DFT results

## hydrogenated amorphous carbon (a-C:H) with 36% H (modelled as C96H54), reaction C=C + NH3 → C(NH2)-CH of one molecule with one C=C bond, at one 1.32 Å bond picked as typical, with the attacked C bonded to 3 C, and the double bond's other C to 3 C at angles of 116° and 126° to the bond, with the molecule beside it, before it reacts
r2SCAN+rVV10 results
remark: the glass is a bond-switching model
distance from the attacked C to the double bond's other C: 1.33 Å
C–N_mol distance at the attacked C: 3.77 Å
distance between the attacking molecule's nitrogen and the transferring hydrogen: 1.02 Å
distance from the double bond's other C to the transferred H: 2.58 Å